DFT results

Cl₈Sn₂Zr (C2/m, #12) by r2SCAN + spin-orbit coupling => valence spin splitting 0.00 meV, valence spin splitting coefficient α 0.00 eV Å, conduction spin splitting 0.00 meV, conduction spin splitting coefficient α 0.00 eV Å
AgTe₂Zr₆ (P6̄2m, #189) by r²SCAN => bulk modulus 116 GPa